Computed values

Formula, System, Theory, ²⁷Al C_Q [MHz], Integrated spin magnetization in the atom's Voronoi volume [electrons]
aluminum nitride (AlN), "N-site Sb, charge +1, spin 1/2, about C3v symmetry, nucleus: Al with 3 N at 1.86 to 1.87 Å and 1 Sb at 2.39 Å, 2.39 Å from the atom with the most spin, mean of 3 alike", PBEsol on HSE06 geometries, 6.52, 0.019
corundum (alumina), "F-N pair (F_{O}–N_{O}), charge +1, spin 1/2, about C1 symmetry, nucleus: Al with 4 O at 1.78 to 1.94 Å and 1 N at 1.88 Å, 1.88 Å from the atom with the most spin", DD-PBE0 on HSE06 geometries, 7.89, 0.000